First-principles data

Calculations on the (001) SnCuPd surface in I4/mmm (6.8-Å-thick slab) with r2SCAN+SOC (remark: doubtful) yield a DOS near E$_F$ (about ±0.2 eV) of 0.451 states/eV per atom.

Calculations on the (010) Al$_3$GaN$_2$P$_2$ surface in Cm (8.6-Å-thick slab) with MS-PBEl yield an EA of 3.53 eV.

Calculations on the (100) Zn$_4$YCa surface in Immm (8.8-Å-thick slab) with EV93 yield an electron work function of 3.22 eV.

With DFT (r2SCAN), we obtain for the (100) Ni$_3$PtCr surface in C2/m (6.3-Å-thick slab) a ⟨d$_{NN}$⟩ of 2.392 Å, a film thickness (nucleus to nucleus) of 4.795 Å and a minimum interatomic distance of 2.297 Å.